Computed values

crystal; symmetry; case; functional; result
B12GeC2; Cm; -2.4% uniaxial strain along [001]; GLLB-SC; directionally averaged hole effective mass (harmonic mean) 0.673 m0
wurtzite indium monoantimonide; -; -1% biaxial strain in the (11-20) plane; PBE+D3(BJ); "elastic strain energy 1.686 meV per atom; mean in-plane stress (negative in compression) -0.761 GPa"